{"formula": "ScAuO3", "sg": "Cmmm", "case": "neutral Li interstitial, 30-atom cell", "xc": "r2SCAN", "net spin magnetic moment per cell [μB]": 1, "maximum local spin moment [μB]": 0.486}
{"formula": "In₃GaO₆", "sg": "R3̄, rhombohedral", "case": "Zn_Ga defect (site 2 of 2), substituted fraction x = 1/4", "xc": "PBEsol", "net spin magnetic moment per cell [μB]": 1, "maximum local spin moment [μB]": 0.113}
{"formula": "ZrTiGe₂O₈", "sg": "P2, monoclinic", "case": "Al_Ge defect (site 1 of 2), substituted fraction x = 1/4", "xc": "LDA", "remark": "doubtful: the moment doesn't fit the electron count, so bands are partly filled on this k-mesh", "net spin magnetic moment per cell [μB]": 0.547, "maximum local spin moment [μB]": 0.062}
{"formula": "Fr4ClBr3", "sg": "Pm-3m", "case": "S substituting for Br, 1 in 12", "xc": "r2SCAN", "net spin magnetic moment per cell [μB]": 1, "maximum local spin moment [μB]": 0.896}
{"formula": "Li₂TeI₆", "case": "neutral v_Li defect in a sheet, supercell size: 63 atoms", "xc": "PBEsol", "net spin magnetic moment per cell [μB]": 1, "maximum local spin moment [μB]": 0.079}
{"formula": "YAgSSe", "sg": "P21", "case": "As substituting for Se, 1 in 8", "xc": "PBEsol", "remark": "doubtful: the moment doesn't fit the electron count, so bands are partly filled on this k-mesh", "net spin magnetic moment per cell [μB]": 0.844, "maximum local spin moment [μB]": 0.170}
{"formula": "SnZrCl₆", "sg": "R3̄, rhombohedral", "case": "Cu_Sn defect, substituted fraction x = 1/4", "xc": "TASK", "net spin magnetic moment per cell [μB]": 0.997, "maximum local spin moment [μB]": 0.575}
{"formula": "bridgmanite (MgSiO₃)", "case": "Br_O defect (4-fold site), substituted fraction x = 1/24", "xc": "PBEsol", "remark": "doubtful", "net spin magnetic moment per cell [μB]": 0.228, "maximum local spin moment [μB]": 0.011}
{"formula": "Mn₃WO₆", "sg": "R3̄, rhombohedral", "case": "neutral v_Mn defect, supercell size: 40 atoms", "xc": "r2SCAN+rVV10", "remark": "not the ground state", "net spin magnetic moment per cell [μB]": 53, "maximum local spin moment [μB]": 4.262}
{"formula": "wurtzite-derived MgGeN₂", "case": "Ag_Mg defect, substituted fraction x = 1/8", "xc": "r2SCAN", "net spin magnetic moment per cell [μB]": 1, "maximum local spin moment [μB]": 0.264}
{"formula": "FrNa2SbS4", "sg": "I-42m", "case": "neutral Na vacancy, 32-atom cell", "xc": "r2SCAN", "net spin magnetic moment per cell [μB]": 1, "maximum local spin moment [μB]": 0.089}
{"formula": "Rb₂KTlBr₄", "sg": "P2/m, monoclinic", "case": "neutral v_Rb defect (site 2 of 2), supercell size: 32 atoms", "xc": "PBEsol", "remark": "doubtful: the moment doesn't fit the electron count, so bands are partly filled on this k-mesh", "net spin magnetic moment per cell [μB]": 0.735, "maximum local spin moment [μB]": 0.049}
{"formula": "KAgSiF₆", "sg": "P312, trigonal", "case": "neutral Oᵢ defect, supercell size: 27 atoms", "xc": "rSCAN", "net spin magnetic moment per cell [μB]": 2, "maximum local spin moment [μB]": 0.951}
{"formula": "Rb₂LiCoCl₆", "sg": "P3̄m1, trigonal", "case": "neutral Hᵢ defect, supercell size: 30 atoms", "xc": "HSE06", "net spin magnetic moment per cell [μB]": 9, "maximum local spin moment [μB]": 2.992}
{"formula": "Bi₂S₃O₁₂", "sg": "C2/c, monoclinic", "case": "Ti_Bi defect, substituted fraction x = 1/4", "xc": "BEEF-vdW", "net spin magnetic moment per cell [μB]": 0.999}
{"formula": "Si₇Ge₂Sn₅", "sg": "Cm, monoclinic", "case": "neutral v_Si defect (site 1 of 7), supercell size: 42 atoms", "xc": "MS2", "remark": "doubtful", "net spin magnetic moment per cell [μB]": 0.346, "maximum local spin moment [μB]": 0.069}
{"formula": "Sr₃LaFe₄O₁₂", "sg": "Im3̄m, cubic", "case": "neutral Cᵢ defect, supercell size: 40 atoms", "xc": "mBEEF", "remark": "doubtful", "net spin magnetic moment per cell [μB]": 33.01}
{"formula": "titanite-type CaGe₂O₅", "sg": "C2/c, monoclinic", "case": "K_Ca defect, substituted fraction x = 1/4", "xc": "PBEsol+SOC", "net spin magnetic moment per cell [μB]": 1, "maximum local spin moment [μB]": 0.556, "maximum absolute site-resolved orbital moment m_orb [μB]": 0.002}
{"formula": "ZrSiO4", "sg": "I41/amd", "case": "Rh substituting for Si, 12.5% Rh", "xc": "r2SCAN", "net spin magnetic moment per cell [μB]": 1, "maximum local spin moment [μB]": 0.510}
{"formula": "CuNb2O6", "sg": "P-1", "case": "Ag substituting for Cu, 1 in 4", "xc": "PBEsol", "remark": "not the ground state", "net spin magnetic moment per cell [μB]": 2, "maximum local spin moment [μB]": 0.566}
{"formula": "RbNbAsO5Cl", "sg": "P4/nmm", "case": "Mo substituting for Nb, 1 in 4", "xc": "HLE17", "net spin magnetic moment per cell [μB]": 1, "maximum local spin moment [μB]": 0.962}
{"formula": "ZnBr₂", "sg": "P4₂/nmc, tetragonal", "case": "Ga_Zn defect, substituted fraction x = 1/8", "xc": "TASK", "net spin magnetic moment per cell [μB]": 1, "maximum local spin moment [μB]": 0.360}
{"formula": "TeO₂", "sg": "P2₁2₁2₁, orthorhombic", "case": "Mn_Te defect, substituted fraction x = 1/8", "xc": "SCAN", "net spin magnetic moment per cell [μB]": 3, "maximum local spin moment [μB]": 2.562}
{"formula": "Cu₂InAlS₂Se₂", "sg": "C2, monoclinic", "case": "neutral v_Al defect, supercell size: 32 atoms", "xc": "LDA", "remark": "doubtful", "net spin magnetic moment per cell [μB]": 0.496, "maximum local spin moment [μB]": 0.032}
{"formula": "Zn₂OSe", "sg": "I4̄2d, tetragonal", "case": "As_Se defect, substituted fraction x = 1/8", "xc": "PBEsol", "remark": "doubtful: the moment doesn't fit the electron count, so bands are partly filled on this k-mesh", "net spin magnetic moment per cell [μB]": 0.853, "maximum local spin moment [μB]": 0.198}
{"formula": "W₄MoS₆Te₄", "case": "Cl_S defect (site 2 of 6) in a sheet, substituted fraction x = 1/18", "xc": "r2SCAN", "remark": "doubtful: the run may have ended in a false, metastable or unconverged electronic or spin state", "net spin magnetic moment per cell [μB]": 0.000, "maximum local spin moment [μB]": 0.000}
{"formula": "NaI3O8", "sg": "P-4", "case": "P substituting for O (site 4 of 4), 6.25% P", "xc": "LAK", "net spin magnetic moment per cell [μB]": 1, "maximum local spin moment [μB]": 0.402}
{"formula": "In₂GaTeSe₂", "case": "neutral v_In defect (site 1 of 4) in a sheet, supercell size: 36 atoms", "xc": "PBEsol", "net spin magnetic moment per cell [μB]": 1, "maximum local spin moment [μB]": 0.140}
{"formula": "MoIn2SbO8", "sg": "Cmmm", "case": "neutral O vacancy (next to 2 In and 1 Sb), 24-atom cell", "xc": "optPBE-vdW", "remark": "not the ground state; doubtful: the moment doesn't fit the electron count, so bands are partly filled on this k-mesh", "net spin magnetic moment per cell [μB]": 1.783, "maximum local spin moment [μB]": 0.677}
{"formula": "Te4O9", "sg": "R-3", "case": "As substituting for Te (6-fold site), 1 in 8", "xc": "EV93", "remark": "doubtful", "net spin magnetic moment per cell [μB]": 0.997}
{"formula": "AgBC₄N₄", "sg": "P4̄3m, cubic", "case": "Te_Ag defect, substituted fraction x = 1/4", "xc": "PBEsol", "net spin magnetic moment per cell [μB]": 1, "maximum local spin moment [μB]": 0.295}
{"formula": "CrHfCN", "sg": "Cm", "case": "Mn substituting for Cr, 1 in 8", "xc": "r2SCAN", "remark": "doubtful", "net spin magnetic moment per cell [μB]": 0.500, "maximum local spin moment [μB]": 3.110}